| Formula | Symmetry | System | Theory | Mean atomic volume [Å³/atom] |
|---|---|---|---|---|
| TaNb2Si2 | P4/mbm | +1.6% biaxial strain in the (110) plane | GGA-PBEsol | 15.8 |
| Ru2CuAl6 | Immm | - | r2SCAN+rVV10 | 16.3 |
| Pb3CdSSe3 | P4mm | - | PET-OMat-S (machine-learned potential) | 27.9 |
| MgSc2Fe | P4/mmm | - | revTPSS | 18.9 |
| rhombohedral Lu6MoO12 | - | - | GGA-PBEsol | 12.6 |
| Ru3Ir4 | I4/mmm | - | MACE-MPA-0 (machine-learned potential) | 14.2 |
| TaMo3SSe7 | Pm | - | vdW-DF2 | 23.4 |
| Mg3HfTi2Ni6 | Cmmm | - | r²SCAN | 14.3 |